Formula & Space group & Case & Theory & Remark & Result \\
\hline
Sc3Pd4Ag & R-3m & Cu substituting for Pd (next to 3 Ag, 6 Pd and 5 Sc), 1 in 16 & r2SCAN+rVV10 & - & N(E) within ~0.4 eV of E$_{F}$ 0.556 states/eV per atom \\
CV2 & - & (110) film, about 7 Å thick, with Mo for the outermost V & r²SCAN & - & N(E) within ~0.2 eV of E$_{F}$ 0.928 states/eV per atom \\
tetragonal Cr-Ni compound CrNi$_{4}$ & I4/m & (101) surface plane, 8.7 Å film & r²SCAN & - & surface formation energy 3.1 J/m² \\
cubic Ti-Ni-Cu compound TiNi$_{4}$Cu & F$\bar{4}$3m & neutral copper antisite on the nickel site (Cu$_{\mathrm{Ni}}$), 24-atom cell, from the pure elements & SevenNet-0 (machine-learned potential) & - & defect formation energy 0.1 eV \\
cubic Mg-La-Sc-In compound MgLaScIn & F$\bar{4}$3m & neutral oxygen interstitial (O$_{\mathrm{i}}$), 32-atom cell, from the pure elements & r²SCAN & - & defect formation energy -4.8 eV \\
BaTiO3 & Amm2 & Zr substituting for Ti, 8.33% Zr & HSE06 & - & cell parameter a 3.966 Å; cell parameter along the b axis 5.723 Å; c-axis length 5.757 Å; average nearest-neighbor distance at the 6-coordinate dopant site 2.094 Å; lattice volume change on a per-atom basis 0.964 % \\
tetragonal Li$_{2}$HOCl & P4mm & - & HSE06+D3(BJ) & - & calculated widest DOS gap near the Fermi level E$_{F}$ 7.080 eV; calculated energy gap between occupied and unoccupied states 7.080 eV \\
monoclinic Ba$_{2}$GeNAs & P2$_{1}$/m & (010) surface plane, 8.4 Å film & optPBE-vdW & doubtful: it includes the strain energy of another functional's geometry & surface formation energy 0.5 J/m² \\